DFT results

Formula & Symmetry & Case & Functional & Remark & Result \\
\hline
4H-carborundum & P63mc & H in an interstitial position (H_i), 4H polytype, charge +1, atom: C with 1 H at 1.11 Å and 4 Si at 1.94 to 2.01 Å, 1.1 Å from the defect & r2SCAN ΔSCF & such values missed their lab check & C 1s initial-state CLS vs. the equivalent site in defect-free bulk 1.63 eV; final-state relaxation contribution to the C 1s BE shift from the perfect-lattice value at the same site 0.00 eV \\
bare NiSi (010) substrate (Pnma axes, b < a, c) & - & C atom (in C8H13Pt; bonded to H, 2 C and Pt; one of 4 alike) of reacted Pt(MeCp)Me3 (split into C8H13Pt (on Si) and CH3 (on Si)), adsorbed at an areal density of 0.89/nm² & r2SCAN ΔSCF on r2SCAN+rVV10 geometries & not checked against measurements; the thin slab distorts; the surface is metastable, as it has a lower form; other products may be lower & initial-state part of the C 1s shift (relative to C bonded to H, 2 C and Pt in gaseous Pt(MeCp)Me3, 1.43, 1.43 and 2.33 Å from its heavy neighbours, after adding the adsorbate-free surface's work function) 1.14 eV \\
dried amorphous SiO2 substrate with exposed, strained silicon sites and 1.4 × 10¹⁴ free OH groups per cm² & - & C atom (in C2F3O2; bonded to 2 O and C) of reacted CF3COOH (split into C2F3O2 (on Si) and H (on O)), adsorbed at an areal density of 0.69/nm² & r2SCAN ΔSCF on r2SCAN+rVV10 geometries & not checked against measurements; one small patch, and a learned potential made the glass; the surface is metastable, as it has a lower form; other products may be lower & initial-state C 1s binding energy shift with respect to C bound to 2 O and another C in gaseous CF3COOH 0.39 eV \\
bare TiN(100) & - & C atom (in C3H5O2; bonded to 2 H and 2 C) of reacted EtCOOH (split into C3H5O2 (on Ti) and H (on Ti)), coverage 0.86 per nm² & r2SCAN ΔSCF on r2SCAN+rVV10 geometries & not checked against measurements; other products may be lower & initial-state part of the C 1s shift (relative to C bonded to 2 H and 2 C in gaseous EtCOOH, after adding the adsorbate-free surface's work function) -0.93 eV \\
hydroxylated monoclinic ZrO2 (-111) facet with 4.5 μ-OH groups per nm² & - & C atom (bonded to O and Mo; one of 6 alike) of intact adsorbed Mo(CO)6, adsorbed at an areal density of 0.75/nm² & r2SCAN ΔSCF on r2SCAN+rVV10 geometries & not checked against measurements & initial-state part of the C 1s shift (relative to C bonded to O and Mo in gaseous hexacarbonylmolybdenum) 0.30 eV \\
clean Ru(0001) surface & - & C atom (bonded to 2 H and 2 C; one of 2 alike) of intact adsorbed BuSH, adsorbed at an areal density of 0.99/nm² & r2SCAN ΔSCF on r2SCAN+rVV10 geometries & not checked against measurements; at best metastable, as a reacted form is lower & initial-state part of the C 1s shift (relative to C bonded to 2 H and 2 C in gaseous BuSH, 1.52 and 1.53 Å from its heavy neighbours, after adding the adsorbate-free surface's work function) 0.97 eV \\
alpha-aluminum(III) oxide & - & C in an interstitial position (C_i), charge +4, atom: C with 4 O at 1.37 to 1.43 Å and 2 Al at 2.18 to 2.24 Å, part of the defect & r2SCAN ΔSCF & such values missed their lab check; metastable, as the same atoms form a lower defect & initial-state component of the C 1s XPS chemical shift, referenced to carbon substituting for aluminum in the +1 charge state 1.98 eV \\
bare Rh(111) & - & C atom (in CH3Zn; bonded to 3 H and Zn) of reacted ZnMe2 (split into CH3Zn (on Rh) and CH3 (on Rh)), coverage 1.01 per nm² & r2SCAN ΔSCF on r2SCAN+rVV10 geometries & not checked against measurements; other products may be lower & initial-state part of the C 1s shift (relative to C bonded to 3 H and Zn in gaseous ZnMe2, after adding the adsorbate-free surface's work function) 0.62 eV \\